First-principles data

Within ωB97M-V//PBE0-D3(BJ), the gas-phase reaction AlBr3(OMe2) → AlBr3 + Me2O (remark: this method missed its lab check) is found to have a BDE at 298 K of 131.5 kJ mol⁻¹, a Gibbs free energy of reaction at 298 K and 1 bar of 85 kJ mol⁻¹, a Gibbs free energy of reaction at 500 K and 1 bar of 52 kJ mol⁻¹ and a Gibbs free energy of reaction at 700 K and 1 bar of 20 kJ mol⁻¹.

Within PBEsol on r2SCAN+rVV10 geometries, a free-standing (001) film of 6 cation layers cut from polar orthorhombic (Pca21) HfO2 (polar axis c, 1×2 cell, with 2 × (OH⁻ added on the positive face and H⁺ added on the negative face), doped with 1 Ba for Hf and 1 O vacancy per 52 Å² cell, dopants in the outermost cation layer at the polarization's positive face) (remark: not checked against measurements) is found to have a solution energy (taking up rock-salt BaO and giving off monoclinic HfO2) of -1.813 eV per Ba.

Within r2SCAN+rVV10, a slab model of the antipolar orthorhombic Pbca Hf0.5Zr0.5O2 (010) surface (free-standing, 4 cation layers) (Miller indices referred to a 10.0 × 5.2 × 5.1 Å cell, alternating Hf and Zr planes, clean surface) (remark: this method missed its lab check) is found to have a surface relaxation of the metal-layer spacing d_1,2 compared with the bulk crystal (first layer outermost, mean of both surfaces) of -4.5 % and a surface relaxation of the metal-layer spacing d_2,3 compared with the bulk crystal (first layer outermost, mean of both surfaces) of 1.1 %.

the Si-terminated C54 TiSi2(111) slab with Cl substituted at one Si site 3.1 Å below the surface (axis convention a < b < c) was studied in r2SCAN+rVV10 on rescaled rev-vdW-DF2 geometries (remark: the same calculation in rev-vdW-DF2 missed its lab check on pure metals; the clean surface is partly reconstructed), where its substitutional formation energy E_f (μ_Cl from gaseous HCl minus 1/2 H2, μ_Si from bulk solid Si) equals 2.12 eV and its segregation energy E_seg with respect to the same type of site at a depth of 4.4 Å (negative if this site is favoured) equals -0.04 eV.

Within PBE0-D3(BJ)//ωB97X-D3(BJ), the gas-phase dissociative electron attachment e⁻ + InMeF(dmp) → InMe(dmp)⁻ + F (dmp: 3-dimethylaminopropyl) (remark: not checked against measurements) is found to have a 0 K thermochemical limit for the reaction of 4.52 eV.

the third transition state in the aqueous cleavage of the Si-O bond of SiF3-OB(OH)2 (a cluster model of borosilicate glass) by HF2⁻ (3 further explicit waters, etchant at 1 mol/L, associative path; at this point: 2 H transfers) was studied in ωB97M-V/SMD//B3LYP-D4, where its WBI of the Si–O bond to the leaving group equals 0.41, its IAO net charge q(Si) of the central atom equals 1.99 e and its IAO charge q(O) of the leaving atom equals -0.76 e.

the gas-phase dissociative ionization e⁻ + WO2Br → WO2 + Br⁺ + 2 e⁻ was studied in r2SCAN-D4//ωB97X-D3(BJ) (remark: not checked against measurements), where its 0 K thermochemical limit for the reaction equals 16.17 eV.

A C atom (bonded to 4 C) of intact adsorbed tBuCOOH on Ru(0001) slab with an ordered (2×2) overlayer of O adatoms in threefold hcp positions (¼ monolayer) (adsorbed at a surface density of 0.99 × 10¹⁴ per cm²) was studied in r2SCAN ΔSCF on r2SCAN+rVV10 geometries (remark: not checked against measurements), where its initial-state part of the C 1s shift (relative to C bonded to 4 C in gaseous tBuCOOH, after adding the adsorbate-free surface's work function) equals 0.96 eV.

Within ωB97X-D3(BJ), gaseous CHCl⁻ (doublet, anion of: chloromethylene) is found to have a ZPVE of 0.276 eV.

Within CCSD(T)//ωB97X-D3(BJ), the gas-phase dissociative ionization e⁻ + AsH2(NEtMe) → AsH(NEtMe)⁺ + H + 2 e⁻ (remark: not checked against measurements) is found to have a 0 K thermochemical limit for the reaction of 9.42 eV.

Within one-shot HSE06 on r2SCAN+rVV10 orbitals and geometries, an unsupported 10-cation-layer slab model of the rutile (P42/mnm) SnO2 (101) surface (no adsorbates) (remark: this method missed its lab check; the k-mesh can miss a band edge) is found to have an IE from the bulk valence band edge (two-face mean) of 8.66 eV.

Mo(111) slab with a (CH3)3CN adsorbate layer (cell cross-section 1.2 nm^2) was studied in rev-vdW-DF2 (remark: the surface itself rearranges; a forced packing, past saturation), where its work function Φ at 5.8 nm⁻² equals 2.97 eV and its mean Bader partial charge summed over each adsorbate, at 5.8 adsorbates per square nanometer equals -0.89 e.

The reaction O-H* + BCl3 → O-BCl2* + HCl on a-Al2O3 with an OH site density of 7.2 sites/nm² (supercell area 1.11 nm², p_gas = 10 Pa) was studied in transition-state theory on ωB97M-V//r2SCAN+rVV10 (remark: r2SCAN+rVV10 missed its lab check on sticking probabilities; a lower path may exist; includes a surface proton's move; one patch of a glass that a learned potential made; other bonds change too; the saddle may be that of another motion; the slab has a lower form; with estimated vibrations), where its Arrhenius E_a of the reaction from the adsorbed state at 250 °C equals 0.66 eV and its log10 k_fwd (k_fwd in s⁻¹, adsorbed reactant) at 250 °C equals 7.1.

interstitial H near the interface of amorphous Al2O3 on amorphous In3GaZn2O8 (0.2 Å into the amorphous Al2O3 from interface 2, bonded to 1 O at charge +1, bonded to 1 Ga at charge -1, Fermi level at the VBM of amorphous In3GaZn2O8, against H2 molecules) was studied in HISS (remark: one site in one model; not checked against measurements), where its E_f (q = +1) equals -3.88 eV and its E_f (q = -1) equals 4.19 eV.

Within DFT (PBEsol), the Σ99 (557)[1-10] symmetric tilt grain boundary in rock-salt MgO (remark: not checked against measurements) is found to have a separation energy of 2.97 J/m².

Within ωB97M-V/SMD//B3LYP-D4, the second intermediate along the pathway by which H2SO4 breaks the Sn–O bond of Sn(OH)3-OSn(OH)3 (a cluster representing SnO2) in water (3 further explicit waters, etchant at 1 mol/L, its parts already together, a path on which the metal first binds the new group; at this point: with the bond whole and a new group other than water on the metal) is found to have a WBI of the Sn–O bond to the leaving group of 0.14, an IAO net charge q(Sn) of the central atom of 1.96 e and an IAO charge q(O) of the leaving atom of -0.69 e.

A free-standing wire, 0.81 nm across and running along [100], of cubic RuSi (Pm-3m, no. 221) (12 atoms per unit cell, composition Ru6Si6) was studied in PBEsol on rescaled r2SCAN geometries (remark: functionals differ widely on its moments; its moments gain little, and may vanish with more k-points), where its maximum atomic magnetic moment equals 0.00 Bohr magnetons.

Within ωB97M-V/C-PCM//B3LYP-D4, the aqueous reaction SiF3-OH + H3O⁺ (acid hydrolysis of the Si-O bond) (3 extra explicit H2O, [etchant] = 1 M, associative pathway) (remark: this method missed its lab check; probably too high, as the hydronium must stay beside the bond) is found to have an activation free energy at 25 °C (largest rise from the reactants or any earlier minimum) of 87.4 kJ mol⁻¹ and a lg(k/s⁻¹) per bond from Eyring theory at 25 °C and c(etchant) = 1 mol/L of -2.5.

Within hybrid DFT (HSE06), an N vacancy near the interface of Si3N4 on the polar faces of Al0.25Ga0.75N (1.2 Å into the amorphous Si3N4 from interface 1, the metal face, (0001), of Al0.25Ga0.75N against Si3N4, at a site bonded to 1 Ga + 2 Si) (remark: one site in one model; this method missed its lab check) is found to have a (+3/+1) charge transition level above the VBM of Al0.25Ga0.75N of 1.03 eV, a (+3/+1) charge transition level below the CBM of Al0.25Ga0.75N of 2.69 eV, an ε(+3/+1) − E_VBM, a-Si3N4 of 0.35 eV and a depth of the (+3/+1) defect level below the conduction band edge of amorphous Si3N4 of 4.10 eV.

An In atom (bonded to 5 O; to 6 O without the defect; 2.73 Å from the defect) at interstitial H (charge +1; as a hydroxyl; nearest metals Ga at 2.5 Å, In at 2.6 Å, In at 2.7 Å, In at 2.9 Å and Ga at 2.9 Å) in amorphous InGaZnO4 was studied in DFT (r2SCAN) (remark: not checked against measurements; a learned potential made the glass; includes a lasting rearrangement of the glass; without the cell's charged background, about 0.2 eV higher per unit of positive charge; with the core hole its sign may differ), where its initial-state chemical shift of the In 1s binding energy from its mean in the defect-free film equals -0.32 eV and its initial-state In 1s core-level shift (CLS) from the same atom's binding energy in the pristine structure equals -0.26 eV.

Within DFT (PBEsol), Sr-doped m-Hf0.5Zr0.5O2 (P21/c), 3.12 cat% Sr, with 1.56% compensating O vacancies (in-plane lattice fixed to the polar phase's (001) plane at -3% biaxial strain, most stable orientation of this phase, one Zr16Hf15SrO63 special quasirandom structure) (remark: not checked against measurements) is found to have a ⟨ε^S⟩, static relative permittivity of 18.5, a clamped out-of-plane static dielectric constant with the long axis normal to the film and the 2-fold axis in-plane of 16.0, a one third of the trace of the optical dielectric tensor of 5.14, a lowest principal static dielectric constant at constant strain of 15.7, a middle principal static relative permittivity at fixed strain of 19.4 and a largest principal static dielectric constant at fixed strain of 20.3.

the gas-phase reaction Sn(vinyl)4 → SnH(vinyl)3 + C2H2 was studied in ωB97M-V//PBE0-D3(BJ) (remark: not checked against measurements), where its ΔH‡ (298 K), one step equals 335.6 kJ mol⁻¹, its Gibbs activation energy of the one-step reaction at 298 K and 1 bar equals 335 kJ mol⁻¹, its Gibbs activation energy of the one-step reaction at 500 K and 1 bar equals 334 kJ mol⁻¹ and its Gibbs activation energy of the one-step reaction at 700 K and 1 bar equals 333 kJ mol⁻¹.

Within transition-state theory on RPBE//r2SCAN+rVV10, the reaction H* + H* → H2(g) (recombinative desorption) at the two atoms of one dimer (Ge-H and Sn-H) on otherwise Cl-terminated Ge(001)-(2×1) (periodic surface cell, 2.56 nm²) (remark: r2SCAN+rVV10 missed its lab check on barriers; the surface rearranged as it relaxed) is found to have a log10 of the rate coefficient for crossing the barrier, in s⁻¹, at 300 °C of 1.1, a log10 of the rate coefficient for crossing the barrier, in s⁻¹, at 400 °C of 3.0 and a log10 of the rate coefficient for crossing the barrier, in s⁻¹, at 500 °C of 4.4.

A Zn atom (neighbours O at 1.94, 2.03 and 2.07 Å; H at 1.72 and 1.77 Å; nearest metal Zn at 2.82 Å; 1.72 Å from the defect) at an O vacancy holding two H (charge +1; as two H on metals; the missing O was bonded to 4 In and 1 Zn; nearest metals Zn at 1.9 Å, In at 2.4 Å, In at 2.6 Å, In at 2.8 Å and In at 2.8 Å) in amorphous In-Zn-O with In:Zn = 5:1 was studied in HSE06 on r2SCAN geometries (remark: a learned potential made the glass; the structure isn't a minimum in HSE06; the isotropic part lacks core polarization; this form is never the stable one in HSE06), where its isotropic ⁶⁷Zn hyperfine coupling constant equals -57.4 MHz, its smallest-magnitude principal value of the ⁶⁷Zn hyperfine tensor equals -44.3 MHz, its principal value of A(⁶⁷Zn) with the second-largest magnitude equals -58.7 MHz and its ⁶⁷Zn HFC tensor principal value of greatest magnitude equals -69.3 MHz.